Simulation summary

## ordered AgAl0.5In0.5Cl4 [P-1, no. 2]
DFT (r2SCAN) results
remark: doubtful: it includes the strain energy of another functional's geometry
enthalpy of mixing ΔH_mix from the C2/m end members AgAlCl4 and AgInCl4: 1.487 meV/atom